When LuCoNi3P2 in No. 31 (wavelength: 633, thickness: 10) is calculated with DFT (PBEsol), the yellowness b* is 9, the chroma C* is 9, the share of sunlight that a flat surface absorbs is 42 %, the transmittance of daylight through a film 10 nm thick is 32 %, the width of the hyperbolic range of photon energy is 0.00 eV and the contrast of the reflectance between polarisations at 633 nm is 10 points.
We ran DFT (PBEsol) on ScTiN2 in No. 141 (wavelength: 555, thickness: 200) and found that its yellowness b* is -10, its chroma C* is 16, its share of sunlight that a flat surface absorbs is 46 %, its transmittance of daylight through a film 200 nm thick is 2 %, its width of the hyperbolic range of photon energy is 0.00 eV and its contrast of the reflectance between polarisations at 555 nm is 1 points.
We ran DFT (r2SCAN) on Ba2Cd in No. 139 (wavelength: 633, thickness: 10) and found that its yellowness b* is 8, its chroma C* is 9, its share of sunlight that a flat surface absorbs is 43 %, its transmittance of daylight through a film 10 nm thick is 53 %, its width of the hyperbolic range of photon energy is 0.00 eV and its contrast of the reflectance between polarisations at 633 nm is 10 points.
We ran DFT (PBEsol) on BaCuGeF in No. 129 (wavelength: 633, thickness: 10) and found that its yellowness b* is -10, its chroma C* is 13, its share of sunlight that a flat surface absorbs is 58 %, its share of daylight that a film 10 nm thick passes is 51 % and its width of the hyperbolic range of photon energy is 0.95 eV.
We ran DFT (PBEsol) on Lu2YS4 in No. 65 (wavelength: 633, thickness: 10) and found that its yellowness b* is -16, its chroma C* is 16, its share of sunlight that a flat surface absorbs is 61 %, its transmittance of daylight through a film 10 nm thick is 85 %, its width of the hyperbolic range of photon energy is 0.16 eV and its contrast of the reflectance between polarisations at 633 nm is 7 points.
We ran r2SCAN+rVV10 on Lu2Ni2Pb in No. 65 (wavelength: 633, thickness: 10) and found that its yellowness b* is 0.00, its chroma C* is 6, its share of sunlight that a flat surface absorbs is 40 %, its transmittance of daylight through a film 10 nm thick is 33 %, its width of the hyperbolic range of photon energy is 0.00 eV and its contrast of the reflectance between polarisations at 633 nm is 19 points.
We ran DFT (PBEsol) on ordered CaMg0.5Hg0.5 in No. 225 (wavelength: 555, thickness: 10) and found that its yellowness b* is 3, its chroma C* is 4, its share of sunlight that a flat surface absorbs is 33 %, its transmittance of daylight through a film 10 nm thick is 35 %, its width of the hyperbolic range of photon energy is 0.00 eV and its contrast of the reflectance between polarisations at 555 nm is 0 points.
When PtIrO4 in No. 43 (wavelength: 633, thickness: 200) is calculated with DFT (PBEsol), the yellowness b* is 2, the chroma C* is 5, the share of sunlight that a flat surface absorbs is 63 %, the transmittance of daylight through a film 200 nm thick is 0.0 %, the width of the hyperbolic range of photon energy is 0.00 eV and the contrast of the reflectance between polarisations at 633 nm is 5 points.